Computed values

* ordered Ta0.5Nb1.5O5 (space group P1, triclinic): r2SCAN ε_inf 5.53, min ω_opt(Γ) 99 cm^-1, wavenumber of the highest vibrational mode at the Brillouin zone center with TO–LO splitting 975 cm^-1
* Si2O3 (space group R-3c, rhombohedral): HSE06 ε_inf 2.56, min ω_opt(Γ) 41 cm^-1, wavenumber of the highest vibrational mode at the Brillouin zone center with TO–LO splitting 1225 cm^-1
* AgAlI4 (space group I-4, tetragonal): r2SCAN ε_inf 3.96
* NaPF6 (space group Fm-3m, cubic): r2SCAN ε_inf 1.65, lowest optic-mode frequency ω_opt,min -40 cm^-1, wavenumber of the highest vibrational mode at the Brillouin zone center with TO–LO splitting 918 cm^-1
* V2O5 (space group Cc, monoclinic): r2SCAN ε_inf 5.19, min ω_opt(Γ) 76 cm^-1, wavenumber of the highest vibrational mode at the Brillouin zone center with TO–LO splitting 1083 cm^-1, mean polar phonon frequency 218 cm^-1 [experiment: V2O5 (Pmmn): electronic permittivity = 4]
* Sm2ScV3O12 (space group I41/amd, tetragonal): r2SCAN ε_inf 4.15, lowest optic-mode frequency ω_opt,min 66 cm^-1, wavenumber of the highest vibrational mode at the Brillouin zone center with TO–LO splitting 981 cm^-1, Reststrahlen band width (Re ε < 0) within 770–1250 cm⁻¹ 78 cm^-1
* Al2O3 (space group Pbcn): PBEsol ε_inf 3.44, min ω_opt(Γ) 204 cm^-1, wavenumber of the highest vibrational mode at the Brillouin zone center with TO–LO splitting 871 cm^-1, mean polar phonon frequency 398 cm^-1 [experiment: Al2O3 (phase not stated): electronic permittivity = 3.05]
* Pr2CoScO6 (space group P21/c, monoclinic): r2SCAN ε_inf 5.48, lowest optic-mode frequency ω_opt,min 89 cm^-1, wavenumber of the highest vibrational mode at the Brillouin zone center with TO–LO splitting 712 cm^-1, maximum principal refractive index n_max 2.35, max. principal BEC of Sc 4.63 e
* Pr2O3 (space group P-4m2, tetragonal): r2SCAN ε_inf 4.18, min ω_opt(Γ) 105 cm^-1, wavenumber of the highest vibrational mode at the Brillouin zone center with TO–LO splitting 567 cm^-1, mean polar phonon frequency 140 cm^-1
* RbInTe2 (space group I4/mcm, tetragonal): r2SCAN ε_inf 6.43
* YTiTaO6 (space group P21/c, monoclinic): r2SCAN ε_inf 5.11, lowest optic-mode frequency ω_opt,min 66 cm^-1, wavenumber of the highest vibrational mode at the Brillouin zone center with TO–LO splitting 864 cm^-1
* NaZr2H3O3 (space group R3m, rhombohedral): r2SCAN ε_inf 4.67
* Ca8Si19O40F12 (space group P1, triclinic): r2SCAN ε_inf 2.30, min ω_opt(Γ) 28 cm^-1, wavenumber of the highest vibrational mode at the Brillouin zone center with TO–LO splitting 1239 cm^-1
* CuAsCl (space group P-3m1, trigonal): r2SCAN ε_inf 7.47, min ω_opt(Γ) 42 cm^-1, wavenumber of the highest vibrational mode at the Brillouin zone center with TO–LO splitting 332 cm^-1, mean polar phonon frequency 157 cm^-1
* massicot (PbO): PBEsol ε_inf 6.95, min ω_opt(Γ) 55 cm^-1, wavenumber of the highest vibrational mode at the Brillouin zone center with TO–LO splitting 507 cm^-1
* NbO2I (space group Ama2, orthorhombic): r2SCAN ε_inf 6.30